Computed values

At the PBE+D3 level, CsCl (cesium chloride) (P6_3/mmc) shows a relative energy E_rel vs. the CsCl-type polymorph of 84.34 meV atom⁻¹.